Computed values

## AuAgTa10 (C2/m, No. 12)
r2SCAN-L results
volume per atom: 18 Å³/atom

## HfTiSe2Te2 (P3m1), -2% biaxial strain in the (0001) plane
r2SCAN+rVV10 results
volume per atom: 26 Å³/atom